Task: estimate the r²SCAN result for HfZrGeC (space group P-6m2).
Answer: principal component of the electric field gradient at the hafnium site 3.62 ×10²¹ V/m², Hf quadrupolar asymmetry parameter η$_Q$ 0.00, Hf quadrupolar coupling constant C$_Q$ (absolute value) 295 MHz, max. NQR freq. (Hf) 63.2 MHz, principal component of the electric field gradient at the zirconium site 1.06 ×10²¹ V/m² and Zr quadrupolar asymmetry parameter η$_Q$ 0.00

Task: estimate the r²SCAN result for Pd8Sb3 (space group R-3c).
Answer: mean ε2 over 800–2500 nm (interband only, no Drude term) 50

Q: What does r²SCAN give for In$_2$ZnNi$_2$ (space group Immm, orthorhombic)?
A: The unscreened free-carrier plasma energy ħω_p is 6.27 eV, the lowest principal unscreened plasma frequency is 4.82 eV, the lowest plasmon energy is 13.14 eV, the Q$_{LSP}$ (−ε′/ε″) at 633 nm is 0.03, the solar energy absorption of an opaque layer is 39 % and the light transmittance τ$_v$ of a 10 nm layer is 29 %.

Q: What does r2SCAN shifted to the HSE06 gap give for PbEuO$_2$H$_2$Br$_2$ (space group Cm, monoclinic)?
A: The theoretical blueshift of the absorption onset from the bandgap is 0.07 eV, the energy at which direct absorption first reaches 10 per micrometre is 1.90 eV, the α$_{direct}$ at λ = 589 nm is 9.6 per μm and the theoretical maximum power conversion efficiency of a 0.5 μm thick solar cell from direct absorption is 25.5 %.

Q: What does r²SCAN give for Mo$_3$W$_2$Nb$_2$ (space group C2/m, monoclinic)?
A: The average volume per atom is 16 Å3/atom.

Q: What does r²SCAN give for La4RuRh (space group P21/c)?
A: The average Bader charge of La is 1.01 e, the average Bader charge of Ru is -2.04 e and the average Bader charge of Rh is -2.00 e.

Q: What does r²SCAN give for RbLaN$_4$H$_8$ (space group C2/c, monoclinic)?
A: The average Bader charge of Rb is 0.84 e, the average Bader charge of La is 2.14 e, the average Bader charge of N is -1.37 e and the average Bader charge of H is 0.31 e.

Task: estimate the r²SCAN result for Bi$_2$Sc$_2$Na$_2$O (space group I4/mmm, tetragonal).
Answer: real part ε$_1$ of the complex permittivity for 633 nm light 7.1 and imaginary dielectric function ε$_2$(633 nm) 6.2

Q: What does r²SCAN give for TiVC2 (space group P63/mmc)?
A: The Ti 3d partial density of states at the Fermi level per eV per Ti atom is 0.20, the V 3d partial density of states at the Fermi level per eV per V atom is 1.15 and the C 2p partial density of states at the Fermi level per eV per C atom is 0.27.

Q: What does GW (G0W0@r2SCAN) give for PdCs$_2$Sb$_2$ (space group Cmcm, orthorhombic)?
A: The theoretical smallest direct band-gap energy E$_g$,dir is 1.71 eV, the quasi-particle pole strength at the valence band top is 0.72, the quasiparticle weight at the conduction band minimum is 0.75, the theoretical SOC-corrected band gap is 1.48 eV and the theoretical smallest same-k valence-to-conduction gap with SOC is 1.69 eV.

Q: What does r²SCAN give for Ir$_6$LaGe$_4$ (space group P$\bar{6}$m2, hexagonal)?
A: The La 5d orbital occupancy per atom is 2.2, the centroid of the occupied La 5d PDOS (E$_F$ = 0) is -3.34 eV, the La 4f orbital occupancy per atom is 0.2, the centroid of the occupied La 4f PDOS (E$_F$ = 0) is -2.11 eV, the Ir 5d orbital occupancy per atom is 8.1 and the centroid of the occupied Ir 5d PDOS (E$_F$ = 0) is -3.14 eV.

Q: What does r2SCAN+rVV10 give for PtLiH$_2$F$_8$ (space group P$\bar{1}$, triclinic)?
A: The width of the fully spin-polarized energy window below the VBM is 0.16 eV and the opposite-spin conduction band edge above the CBM is 2.62 eV.

Q: What does r2SCAN+U+rVV10 give for FeAs$_4$F$_{18}$ (space group P2$_1$/c, monoclinic)?
A: The band gap pressure coefficient is -72.4 meV/GPa, the theoretical dE_g/d ln V is 1.35 eV, the theoretical volume deformation potential of the minimum direct band gap is 1.33 eV, the volume dependence of the magnetic moment, ∂ln m/∂ln V is 0.00 and the incompressibility K is 18.6 GPa.

Q: What does r2SCAN+U give for CuNi$_2$P$_2$O$_8$ (space group P2$_1$/c, monoclinic)?
A: The VB effective density of states at room temperature is 1.9e+20 cm^-3, the energy offset ΔE to the next same-spin valence band is 0.05 eV and the energy offset to the valence-band maximum of the other spin channel is 0.21 eV.

Q: What does r²SCAN give for ZnRh$_2$W (space group P4/mmm, tetragonal)?
A: The shortest Rh–Zn distance is 2.63 Å and the shortest W–Rh distance is 2.69 Å.

Q: What does r²SCAN give for Ta$_2$ULiN$_4$ (space group P2/m, monoclinic)?
A: The absolute local spin moment on U including SOC is 0.71 μB.